Simulation summary

crystal & space group & functional & Hill-averaged shear modulus GH [GPa] & E_Hill [GPa] & Poisson's ratio from the Hill-averaged bulk and shear moduli & longitudinal acoustic velocity (polycrystalline average) [km s⁻¹] & polycrystalline shear wave velocity [km s⁻¹] & Debye temperature ΘD from the average sound velocity [K] \\
\hline
Pd7Ge4 & Imm2 & MACE-MPA-0 (machine-learned potential) & 25.92 & 72.84 & 0.405 & 4.067 & 1.623 & 217.8 \\